crystal	case	method	remark	standard deviation of the site-resolved initial-state Ge 2p XPS shifts [eV]
HfO2/SiO2 gate stack on Si0.75Ge0.25(001) biaxially strained to Si	mean line of the regular Ge atoms inside the Si0.75Ge0.25 in a stack	PBEsol on HSE06 geometries	one small model of the interface; the alloy is an ordered stand-in	0.04